Q: What does SevenNet-l3i5 (machine-learned potential) give for orthorhombic Hg2Ga3AlIn2 (space group Immm)?
A: The bulk modulus is 37 GPa.

Task: estimate the r2SCAN+D3(BJ) result for tetragonal LiLuO2 (space group I41/amd) (+1.5% biaxial strain in the (110) plane, other dimensions held).
Answer: calculated lowest direct bandgap 4.348 eV